compound, system, functional, remark, magnetic moment of Be [μB], minimum interatomic distance to Be [Å]
substitutional Be on the Nb site in amorphous Ni60Nb40, mean over sites, r2SCAN meta-GGA, a learned potential made the glass, 0, 2.42